DFT results

Compound  Symmetry  Theory  ρ [g/cc]  E_compound − E_competing phases [meV/atom]  Cohesive energy Ec [eV per atom]  DOS at EF [per eV per atom]
intermetallic TiMo₂In  P4/nmm  r2SCAN  8.28  61  4.71  0.59